bare TiN(100), bis(acetylacetonato)dicarbonylruthenium adsorbed, 1.78 nm² cell, gas at 10 Pa
functional: transition-state theory on r2SCAN+rVV10
remark: not checked against measurements; the adsorbed molecule has a nearly broken bond
log10 θ_eq of the intact molecule at 250 °C, neglecting reactions: 0.0

α-cristobalite SiO₂(101) with a surface Si-H density of 4.9 nm⁻², tetrakis(ethylmethylamido)hafnium adsorbed, 1.63 nm² surface unit cell, gas-phase pressure of 10 Pa
functional: transition-state theory on rev-vdW-DF2//r2SCAN+rVV10
remark: not checked against measurements
log10 θ_eq of the intact molecule at 250 °C, neglecting reactions: -9.9